First-principles data

Task: estimate the r²SCAN result for a F_S-O_S pair in molybdenite (MoS2) (P63/mmc, hexagonal) (polytype 2H, measured unit-cell dimensions, charge q = +1).
Answer: mean Bader charge per atom for 3 Mo atoms lying 1.8 Å from the defect center 1.45 e, mean Bader charge per atom for 6 S atoms lying 3.4 Å from the defect center -0.61 e and mean Bader charge per atom for 6 S atoms lying 3.6 Å from the defect center -0.60 e

Q: What does r2SCAN on r2SCAN+rVV10 geometries give for a surface Mo atom (bonded to O and 10 Mo, and to In of the adsorbate; 1.1 Å below the adsorbate-free surface's top heavy atom) beside reacted InMe3 (split into CH3In (on Mo) and 2 × CH3 (on Mo)) on O(2×1)/Mo(110) with threefold-hollow adsorption at θ_O = 0.5 (adsorbed at a surface density of 0.89 × 10¹⁴ per cm²) (remark: other products may be lower)?
A: The ground-state Bader charge of Mo is 0.40 e and the Bader atomic charge q(Mo) in the core-hole final state, hole charge counted is -0.04 e.

Task: estimate the r2SCAN on r2SCAN+rVV10 geometries result for a Mo atom (in C12H10Mo; bonded to 10 C, and to 2 Ru of the surface) of reacted Mo(C6H6)2 (split into C12H10Mo (on Ru) and 2 × H (on Ru)) on bare Ru(0001) slab (adsorbed at a surface density of 0.99 × 10¹⁴ per cm²) (remark: other products may be lower).
Answer: ground-state Bader charge of Mo 1.15 e, Bader atomic charge q(Mo) in the core-hole final state, hole charge counted 0.77 e and Bader electrons gained by the adsorbate upon core-hole creation (overestimates the charge transfer) 1.03

Q: What does r²SCAN give for interstitial Mo in amorphous HfAl2O5 (q = +3, average of the lowest-energy sites of the cells) (remark: a learned potential made the glass)?
A: The atoms-in-molecules (AIM) charge on Mo is 1.88 e and the total spin moment M_tot is 3 μ_B.

Task: estimate the r2SCAN on r2SCAN+rVV10 geometries result for a Mo atom (in ClMoO2; bonded to 2 O and Cl, and to Ge of the surface) of reacted MoO2Cl2 (split into ClMoO2 (on Ge and Si) and Cl (on Si)) on uncovered (100) face of Si0.5Ge0.5, reconstructed into asymmetric dimers with primitive (2×2) periodicity (adsorbed at a surface density of 0.82 × 10¹⁴ per cm²) (remark: one random arrangement of the alloy; other products may be lower; less sure, as electrons probably drifted into a level that the hole pulls down).
Answer: Bader atomic charge q(Mo) in the core-hole final state, hole charge counted 1.42 e and Bader electrons gained by the adsorbate upon core-hole creation (overestimates the charge transfer) 0.94

Q: What does r2SCAN on r2SCAN+rVV10 geometries give for a Mo atom (in ClMoO2; bonded to 2 O and Cl, and to O of the surface) of the adsorbed product of the step O-H* + MoO2Cl2 → O-MoO2Cl* + HCl on Si(100)-(2×1), with one OH and one H on each dimer, and every OH on the same side of the row (coverage 0.85 per nm²) (remark: the product may have lower forms)?
A: The ground-state Bader charge of Mo is 2.55 e.

Task: estimate the r2SCAN+rVV10 result for one Mo adatom on free-standing monolayer h-BN with a four-atom hole (one N and its three neighbours) whose 6 rim atoms are replaced by O (adatom at its binding site).
Answer: atoms-in-molecules (AIM) charge on Mo 0.10 e, Hirshfeld-partitioned spin magnetization on Mo 5.61 μ_B, total spin moment M_tot 6 μ_B, nearest-neighbour Mo–O distance 3.13 Å and nearest-neighbour Mo–B distance 3.44 Å

Task: estimate the r2SCAN on r2SCAN+rVV10 geometries result for a Mo atom (in Cl3HMoO; bonded to O and 3 Cl, and to O of the surface) of the adsorbed product of the step O-MoCl4* + H2O → O-MoCl3(OH)* + HCl (earlier: MoCl5 binds at O-H and loses Cl as HCl) on hydroxyl-terminated α-Al2O3(0001) at a bridging OH coverage of 15.3 nm⁻² (adsorbed at a surface density of 0.73 × 10¹⁴ per cm²) (remark: the product may have lower forms; less sure, as electrons probably drifted into a level that the hole pulls down).
Answer: Bader atomic charge q(Mo) in the core-hole final state, hole charge counted 1.99 e, local spin magnetic moment on Mo in the core-hole state 0.86 μ_B and Bader electrons gained by the adsorbate upon core-hole creation (overestimates the charge transfer) 0.47